pristine Al(111), surface Al atom (bonded to Al, and to 2 O, Cl and Mo of the adsorbate; 2.0 Å above the adsorbate-free surface's top heavy atom) beside the adsorbed product of the step MoO2Cl* → MoO2* + Cl* (earlier: MoO2Cl2 dissociates at its bond to Cl), coverage 0.91 × 10¹⁴ cm⁻²; r2SCAN+rVV10 (remark: the product may have lower forms); Al–Al bond length: 2.87 Å; shortest Al–O bond length to the adsorbate: 1.73 Å; maximum Al–O bond distance to the adsorbate: 1.74 Å; Al–Cl(ads) bond length: 2.09 Å; Al–Mo(ads) bond length: 2.66 Å